DFT results

## NiSb2O4 (P42/mbc), neutral Ni vacancy, 28-atom cell
r²SCAN+rVV10 results
remark: not the ground state
net magnetic moment of the simulation cell (spin only): 4 μB
maximum site-projected spin moment: 1.600 μB

## Al2Ga2PAs3 (Pm), neutral Al-on-As antisite (site 1 of 3), 32-atom cell
DFT-PBEsol results
remark: doubtful: the moment doesn't fit the electron count, so bands are partly filled on this k-mesh
net magnetic moment of the simulation cell (spin only): 0.888 μB
maximum site-projected spin moment: 0.067 μB

## hexagonal Na3Sb (No. 194), neutral point defect V(Na) (11-fold site), 24-atom cell
DFT-r2SCAN results
remark: doubtful
net magnetic moment of the simulation cell (spin only): 0.414 μB
maximum site-projected spin moment: 0.029 μB

## CSiO4 (No. 109), point defect As(O) (1-fold site), 1 in 16
DFT-PBEsol results
net magnetic moment of the simulation cell (spin only): 0.997 μB
maximum site-projected spin moment: 0.264 μB

## H4FeMnO4 (No. 10), point defect Al(Mn), 1 in 4
DFT (LDA) results
remark: not the ground state
net magnetic moment of the simulation cell (spin only): 30.07 μB
maximum site-projected spin moment: 4.513 μB

## zinc-blende SiGe, neutral point defect V(Si), 54-atom cell
DFT-PBE results
remark: doubtful
net magnetic moment of the simulation cell (spin only): 0.249 μB
maximum site-projected spin moment: 0.018 μB

## ZnCdSiO4 (No. 24), point defect P(O) (site 2 of 2), 1 in 16
PBEsol+D3(BJ) results
net magnetic moment of the simulation cell (spin only): 1 μB
maximum site-projected spin moment: 0.610 μB

## AlBNP (R3m), neutral P interstitial, 28-atom cell
PBE+D3(BJ) results
remark: doubtful: the moment doesn't fit the electron count, so bands are partly filled on this k-mesh
net magnetic moment of the simulation cell (spin only): 0.759 μB
maximum site-projected spin moment: 0.141 μB